* WO3 in P21/c, Mn at an interstitial site: r2SCAN with HSE06 band edges (remark: a lower state may be missing; a further charge may be stable) maximum stable charge state 7 e, lowest thermodynamically stable charge state 1 e
* LiNbO3-type LiTaO3, substitutional Pb on the Li site: r2SCAN with HSE06 band edges (remark: a further charge may be stable) maximum stable charge state 3 e, lowest thermodynamically stable charge state 1 e